First-principles data

- Cu₂GeS₃ (space group Imm2, orthorhombic), Cu diffusion via vacancies, path: the easiest that leads in all three directions: r²SCAN on a learned potential's paths migration barrier E_m for 3D percolation 1.07 eV
- Sc₂C₃N₆ (space group R3̄c, rhombohedral), Zr substitutional on Sc: r²SCAN with HSE06 band edges (remark: further charges may be stable) number of singly occupied orbitals in the +1 charge state 0.00, number of singly occupied orbitals in the -1 charge state 0.00, number of singly occupied orbitals in the -2 charge state 1
- In₂AuCuS₄ (space group Fmm2, orthorhombic), Sn substitutional on In: r²SCAN with HSE06 band edges number of singly occupied orbitals in the +1 charge state 0.00, number of singly occupied orbitals in the 0 charge state 1, number of singly occupied orbitals in the -1 charge state 0.00
- Mg₃Ba₂F₁₀ (space group C2/m, monoclinic), F vacancy, Wyckoff position 4i (0.26, 0, 0.72): r²SCAN with HSE06 band edges number of singly occupied orbitals in the +1 charge state 0.00, number of singly occupied orbitals in the 0 charge state 1, number of singly occupied orbitals in the -1 charge state 0.00
- YCaLiBr₆ (space group P3̄1c, trigonal), Na substitutional on Ca: r²SCAN+rVV10 with HSE06 band edges (remark: further charges may be stable) number of singly occupied orbitals in the 0 charge state 1, number of singly occupied orbitals in the -1 charge state 0.00
- Ga₄Pt₂ScY (space group Amm2, orthorhombic), (100) facet, outermost layer Ga, subsurface ScPt: DFT-r2SCAN E_vac − E_F 4.3 eV
- CuInSiS4 (space group I-4), Cu vacancy: r²SCAN with HSE06 band edges (remark: further charges may be stable) number of singly occupied orbitals in the 0 charge state 1, number of singly occupied orbitals in the -1 charge state 0.00
- ZnErCsSe₃ (space group Cmcm, orthorhombic), Mg substitutional on Er, under the most favorable growth conditions for the defect: r²SCAN+rVV10 with HSE06 band edges (remark: further charges may be stable) E_f(q = +1, E_F = E_VBM) 0.62 eV, E_f(q = 0, E_F = E_VBM) 0.53 eV, E_f(q = -1, E_F = E_VBM) 1.18 eV
- ordered Sr₀.₂₅Ca₀.₇₅O (space group Pm3̄m, cubic), Li substitutional on Sr: r²SCAN with HSE06 band edges (remark: further charges may be stable) PL FWHM (300 K, electron capture, initial charge 0) 0.60 eV
- ordered Sc₀.₁₂₅Al₀.₈₇₅N (space group Cm, monoclinic), antisite Al on the N sublattice, 4b site (0.03, 0.26, 0.18), under growth conditions most favorable to the defect: r²SCAN with HSE06 band edges (remark: further charges may be stable) E_f(q = -2, E_F = E_VBM) 17.74 eV
- ZnTmCsTe₃ (space group Cmcm, orthorhombic), vanadium substitutional on Zn: r²SCAN+rVV10 with HSE06 band edges (remark: 4f levels left out) charge-state transition level (+/0) referenced to the VBM 0.64 eV, charge-state transition level (+/0) under the CBM 1.45 eV, charge-state transition level (0/-) referenced to the VBM 1.55 eV, charge-state transition level (0/-) under the CBM 0.54 eV
- CdCo₃N (space group Pm3̄m, cubic), (110) facet, outermost layer a half layer of Co, subsurface CoCdN: DFT-r2SCAN magnetization integrated within the sphere around each topmost Co atom 1.85 μ_B
- Al₂₀Ti₂La (space group Fd3̄m, cubic), (110) facet, outermost layer 1.5 Al (out of 5 Al), subsurface a half layer of TiAl, 2 Al, 3.5 Al (out of 5 Al) and LaTiAl₅: DFT-r2SCAN half the trace of the surface stress tensor (tensile positive) 1.5 N/m
- ordered CuGa₀.₅Al₀.₅Te₂ (space group I4̄, tetragonal), (101) facet, outermost layer Cu, subsurface Te, Cu, Te and Ga, from the bulk band edges: DFT-HSE06 conduction band minimum below the vacuum level 3.6 eV
- ordered GeTe₀.₅Se₀.₅ (space group Pm, monoclinic), N substitutional on Te, under the most favorable growth conditions for the defect: r²SCAN+rVV10 with HSE06 band edges defect formation enthalpy with the Fermi energy at midgap 1.80 eV
- Ca6NbO8 (space group Fm-3m), (110) surface, ending in half a plane of Ca over 2 O, from the bulk band edges: DFT-HSE06 ionisation energy 3.7 eV
- BiAgF₄ (space group P4/mmm, tetragonal), F vacancy: DFT-HSE06 charge-state transition level (+/-) referenced to the VBM 3.10 eV, charge-state transition level (+/-) under the CBM 0.71 eV
- Pd₃CaBa₂O₆ (space group Fmmm, orthorhombic), (Ba_Ca + Ca_Ba) defect complex, charge: 0: DFT-r2SCAN formation energy of a close antisite pair 2.05 eV
- Mg2TeSe (space group I-42d), interstitial H: DFT-HSE06 charge-state transition level (+/-) referenced to the VBM 1.58 eV, charge-state transition level (+/-) under the CBM 1.69 eV
- M-type TaLuO₄ (space group C2/c, monoclinic), antisite Ta on the Lu sublattice, under the most favorable growth conditions for the defect: r²SCAN with HSE06 band edges E_f(q = +2, E_F = E_VBM) -6.94 eV, E_f(q = +1, E_F = E_VBM) -2.96 eV, E_f(q = 0, E_F = E_VBM) 2.02 eV, E_f(q = -1, E_F = E_VBM) 7.12 eV, E_f(q = -3, E_F = E_VBM) 18.22 eV, E_f(q = -4, E_F = E_VBM) 23.72 eV
- GaAl3N4 (space group Pmn21), N on Ga's site, in the growth that favours it most: r²SCAN with HSE06 band edges defect formation enthalpy with the Fermi energy at midgap 9.43 eV
- LaSbO₄ (space group P2₁/c, monoclinic), (112̄) facet, outermost layer a half layer of O, subsurface O, 2 O, a half layer of O and Sb₂O, from the bulk band edges: DFT-HSE06 conduction band minimum below the vacuum level 3.0 eV
- stannite Cu2CdGeSe4 (space group I-42m), Sb on Ge's site, in the growth that favours it most: r²SCAN with HSE06 band edges E_f(q = +1, E_F = E_VBM) 0.51 eV, E_f(q = 0, E_F = E_VBM) 1.22 eV, E_f(q = -1, E_F = E_VBM) 2.33 eV
- monoclinic HfO₂, interstitial Al diffusion, q=+3: DFT-HSE06 (remark: this method missed its lab check) energy barrier for diffusion within the (1 0 0) plane 2.49 eV
- NaMo6Cl13 (space group P-1), (001) surface, ending in Cl over Na, from the bulk band edges: r²SCAN+U+rVV10 conduction band minimum below the vacuum level 3.4 eV
- Al₃Ti (space group I4/mmm, tetragonal), (101) facet, outermost layer a half layer of Al, subsurface Al, Ti, Al, Al, Al and Al: DFT-r2SCAN E_vac − E_F 4.4 eV
- InP, Se substitutional on P neighboring antisite P on the In sublattice: DFT-r2SCAN pair binding energy (P_In[+] + Se_P[+] -> (P_In–Se_P)[2+], energy released on pairing) -0.06 eV, pair binding energy (P_In[0] + Se_P[+] -> (P_In–Se_P)[+], energy released on pairing) 0.73 eV
- Cr₃Sr₂As₂O₂ (space group I4/mmm, tetragonal), dilute Co impurity: DFT-r2SCAN (remark: it replaces Cr) solution energy referenced to the solute chemical potential at saturation 0.16 eV, solute-induced volume change -1.3 Å³ per solute atom, solute magnetic moment 1.8 μ_B
- FeNa₄O₄ (space group P1̄, triclinic), (001) facet, outermost layer Na, subsurface O: r²SCAN+U calculated band gap at the surface 1.06 eV
- β-Ga₂O₃, Mg substitutional on Ga neighboring a Ge substitutional on Ga: DFT-HSE06 (remark: shallow levels aren't counted) maximum stable charge 1 e, minimum stable charge 0 e
- W₂C (space group P3̄1m, trigonal), dilute Al impurity: DFT-r2SCAN (remark: it replaces W; with a chemical potential of 0.0 eV for the replaced atom) solution energy E_sol (elemental solute reference) 0.10 eV
- Zn8Se7S (space group F-43m), Se vacancy, site 4a at 0 0 0: r²SCAN with HSE06 band edges (remark: further charges may be stable) charge-state transition level (2+/0) referenced to the VBM 1.39 eV, charge-state transition level (2+/0) under the CBM 1.08 eV